Calculated properties

Formula & System & Method & Remark & ⁶⁷Zn quadrupole coupling C_Q (eQV_zz/h) [MHz] \\
\hline
amorphous InGaZnO4 of low density (5.24 g/cm³) & Zn atom (bonded to 4 O; 3.33 Å from the defect) at interstitial H (charge -1; as H on metal; nearest metals In at 1.8 Å, In at 2.9 Å, Zn at 3.3 Å, In at 3.4 Å and Zn at 3.5 Å) & LAK on r2SCAN geometries & such values missed their lab check; a learned potential made the glass; usually not the lowest form at this charge & 20.5 \\